Simulation summary

* beta-Si3N4 (P63/m), C on Si's site next to a vacancy of Si, charge 0, spin 1, about C1 symmetry, nucleus: N with 2 Si at 1.63 to 1.64 Å, 2.97 Å from the atom with the most spin: DD-PBE0 on HSE06 geometries (remark: the ground state is unsure) isotropic ¹⁴N hyperfine coupling a 7.31 MHz, axial ¹⁴N hyperfine coupling b (A∥ = a + 2b) 2.03 MHz, quadrupole coupling eQVzz/h of ¹⁴N -0.96 MHz, net spin on the atom (in its Voronoi cell) 0.084 electrons